DFT results

4H-SiC, pair made of a N substitutional on C and a F substitutional on C, energetically preferred configuration in each charge state by DD-r2SCAN (remark: not checked against measurements) → lowest principal value of the elastic dipole (positive if it expands the crystal) (charge 0) -9.5 eV, middle principal value of the elastic dipole (positive if it expands the crystal) (charge 0) 5.9 eV, highest principal value of the elastic dipole (positive if it expands the crystal) (charge 0) 26.9 eV